Compound	Space group	Theory	Bulk resistivity at room temperature [uOhm cm]
orthorhombic Al2LiTi3	Cmmm	DFT (PBEsol)	30.6